Simulation summary

[r²SCAN] La4Mg6CaBa [I4/mmm]: density = 3.670 g/cm³, mean distance to the nearest neighbour = 3.443 Å, lattice constant a = 5.707 Å, lattice constant c = 24.42 Å, mean distance from Ba to its 14 nearest neighbours = 3.827 Å, mean distance from Ca to its 14 nearest neighbours = 3.803 Å
[HSE06] TaNbAg [P4/nmm]: energy of formation = 0.13 eV per atom
[r²SCAN] RhInTe2 [R-3m]: bulk modulus = 35 GPa
[PET-MAD-S 1.6 (machine-learned potential)] MgPtTe [F-43m]: volume = 21.6 Å³ per atom